non-crystalline InGaZnO$_4$ formed by cooling at 3 kelvin per picosecond, O atom (bonded to 1 In and 2 Ga; 3.27 Å from the defect) at an O vacancy (charge 0; the missing O was bonded to 1 In, 1 Ga and 2 Zn; nearest metals Zn at 1.7 Å, Ga at 1.8 Å, Zn at 2.3 Å, In at 2.4 Å and Zn at 2.9 Å) by HSE06 on r2SCAN geometries (remark: such values missed their lab check; a learned potential made the glass) → ¹⁷O quadrupolar coupling constant C_Q 4.36 MHz